GaAl<sub>2</sub>N<sub>3</sub> (space group Cmc2<sub>1</sub>) / a calculation of effective masses (r2SCAN on HSE06's structure, without spin-orbit coupling) / hole effective mass in the lightest direction 0.51 m0 / hole effective mass in the heaviest direction 2.99 m0 / splitting between the top two valence bands at the VBM 0.10 eV / minimum energy separation to the next conduction band for states near the CBM 1.64 eV / minimum energy spacing between the highest and second-highest valence bands near the band edge 0.03 eV
NaBeP (space group P4/nmm) / a calculation of effective masses (r2SCAN on HSE06's structure, without spin-orbit coupling) / hole effective mass in the lightest direction 0.29 m0 / hole effective mass in the heaviest direction 6.04 m0 / splitting between the top two valence bands at the VBM 0.00 eV / minimum energy separation to the next conduction band for states near the CBM 0.33 eV / minimum energy spacing between the highest and second-highest valence bands near the band edge 0.00 eV / average effective mass of the heavier carrier (r2SCAN) 0.47 m0